{"formula": "coesite (silica)", "case": "(010) surface", "xc": "r2SCAN meta-GGA", "remark": "may be polar", "surface energy per unit area [J/m2]": 2.6, "experiment": "SiO2 (phase not stated): mean surface energy 0.307 J/m² (silica)"}
{"formula": "Ce3Pt3Sb4", "sg": "I-43d", "xc": "r2SCAN+rVV10", "net magnetic moment μ [μB/atom]": 0.0}
{"formula": "ScIn(BO3)2", "sg": "R-3", "xc": "r2SCAN meta-GGA", "volume per atom [A^3/atom]": 10}
{"formula": "zinc manganite (ZnMn2O4)", "sg": "I41/amd", "xc": "r2SCAN meta-GGA", "Λ50 at 300 K (phonon BTE, r2SCAN) [nm]": 123.1, "relative weight of four-phonon processes in the scattering of heat-conducting phonons at 300 K (r2SCAN Boltzmann transport) [%]": 6.0}
{"formula": "SrMo5O8", "sg": "P21/c", "case": "(010) surface", "xc": "r2SCAN meta-GGA", "surface energy per unit area [J/m2]": 1.2}
{"formula": "LaCuGe2", "sg": "Cmcm", "xc": "r2SCAN meta-GGA", "phonon-limited resistivity at 300 K along the most conductive direction (r2SCAN, with any spin-orbit correction) [μΩ-cm]": 28.41}
{"formula": "Gd3GaO6", "sg": "Cmc21", "xc": "r2SCAN meta-GGA", "minimum optical phonon frequency at q = 0 [cm⁻¹]": 72}
{"formula": "LaTe2", "sg": "Pma2", "xc": "r2SCAN+rVV10", "calculated density [g/cm3]": 6.81, "energy relative to the most stable decomposition products [meV/atom]": -11, "cohesive energy Ec [eV atom⁻¹]": 4.72, "density of states at the Fermi level [per eV per atom]": 0.09, "experiment": "LaTe2 (Fe2As structure, P4/nmm): density 6.82 g/cm³"}